Calculated properties

Crystal  Space group  Theory  Orientationally averaged ρλ figure of merit [10⁻¹⁶ Ω m²]  ρλ figure of merit for basal-plane transport [10⁻¹⁶ Ω m²]  c-axis resistivity–mean free path product [10⁻¹⁶ Ω m²]  Polycrystalline Poisson's ratio ν (Hill average)  Isotropic aggregate V$_{P}$ [km/s]  Polycrystalline shear wave velocity [km/s]
AuMgCu2  P4/mmm  PBEsol  7.899  8.149  7.442  0.338  4.230  2.094
MgNbGa$_{2}$  P4/mmm, No. 123  PBEsol  10.53  11.41  9.125  0.281  5.284  2.915
Ir$_{2}$RhCu  P4mm, No. 99  PBEsol  6.887  6.147  9.072  0.268  5.391  3.035
SrAgP  P$\bar{6}$m2, No. 187  PBEsol  64.89  61.99  71.58  0.265  4.503  2.546